Computed values

With HSE06+D3(BJ), we obtain for BrHISc (R3m, rhombohedral) a mean atomic volume of 20.3 Å3/atom.
Calculations on GaInV10 (C2/m, monoclinic) ((100) in-plane biaxial strain of +2%) with r2SCAN yield a lowest zone-center optical phonon frequency (negative if imaginary) of 60.28 1/cm.
Calculations on Ba2IrZnN (P4/mmm) (-1% uniaxial strain along [110]) with rev-vdW-DF2 (remark: without LO-TO splitting) yield a maximum zone-center phonon frequency (no LO-TO splitting) of 783 1/cm.
Calculations on TaSb4 (C2/c) with PET-OMat-S (machine-learned potential) yield a Hill shear modulus of 23.68 GPa, an E_VRH of 62.13 GPa, an isotropic Poisson ratio (VRH) of 0.312, a longitudinal wave velocity of the polycrystalline aggregate of 3.357 km/s, a shear sound speed (polycrystalline) of 1.756 km/s and a Debye temperature from elastic wave velocities of 190.6 K.